Calculated properties

At the PET-OMat-S (machine-learned potential) level, Ti8Al4CN3 in P-3m1 (+0.75% biaxial strain in the (10-10) plane) shows a volume of 13.6 Å³/atom.

At the PBE level, CrNi3 in R-3m (-3.6% biaxial strain in the (0001) plane, other dimensions held) shows a theoretical band gap of 0.00 eV.

According to PBE, Ca2BiTaO6 in I4/m (on the lattice of Pb2BiTaO6) has a hole mass (harmonic mean over directions) of 0.498 m_e.

According to PBE, NaLiBa2P2 in P-62m has a mean electron effective mass of 0.31 m_e.